Formula; Space group; Theory; Mean density of states in a window of roughly ±0.4 eV centred on E_F [states/eV per atom]
CuGa4; No. 152; r2SCAN+rVV10; 0.320
PdPt2Sb2; No. 166; optB88-vdW; 0.393